monoclinic AlGaMgS3Se [Cm, no. 8]; SOGGA; formation energy -0.93 eV/atom
Ni3GeS4 [Pmm2]; N12; calculated band gap 0.00 eV
tetragonal CuFeS2 [P-4m2, no. 115], same cell size and shape as CuAlS2; r2SCAN+SOC; net magnetic moment 1.10 μB/atom
PdNiAu6 [I4/mmm], -1% biaxial strain in the (001) plane; DFT-r2SCAN; lattice constant a 4.059 Å; lattice constant c 15.88 Å; density 17.10 g/cm³; mean distance to the nearest neighbour 2.777 Å; shortest distance from Au to its first shell of neighbours 2.746 Å; longest distance from Au to its first shell of neighbours 2.941 Å